formula & space group & method & volume [Å3/atom] \\
\hline
Al$_4$Rh$_2$Ir & Cmmm & HSE06 hybrid DFT & 15 \\
Sc$_3$Y$_3$P$_2$As$_3$Sb & Cm & DFT (PBEsol) & 22 \\
Ga$_4$ZnMgSe$_6$Te$_2$ & C2 & PET-OMat-S (machine-learned potential) & 27 \\
MoTiHf$_2$C$_2$N$_2$ & C2 & r2SCAN meta-GGA & 11 \\
Cs2CaZn2SeS3 & Cm & PET-OMAD-S+D3(BJ) (machine-learned potential) & 25 \\
AlGaS$_2$Se & Cmc2$_1$ & r²SCAN+D3(BJ) & 21 \\
Zn$_4$Pt$_5$Sc & P4/mmm & PET-OMAD-S (machine-learned potential) & 14 \\
InZrN$_2$ & P4/nmm & r2SCAN meta-GGA & 12 \\
AuFe$_3$N & Pm$\bar{3}$m & DFT (PBEsol) & 11 \\
Pb$_2$Cs$_2$IBr$_5$ & Cm & r2SCAN meta-GGA & 40 \\
Nb6PtAl & Pm-3 & PET-OMat-S (machine-learned potential) & 18 \\
Al$_3$Ir & Cmcm & SOGGA11 & 16 \\
FrAg2CuTeS & Cm & r2SCAN meta-GGA & 35 \\
AgCuAu2Sn2 & Cmme & DFT (PBEsol) & 19 \\
Y$_2$MgS$_3$ & P$\bar{3}$m1 & DFT (PBEsol) & 20 \\
Ga$_2$Pd$_2$ScY & P$\bar{3}$m1 & DFT (PBEsol) & 18 \\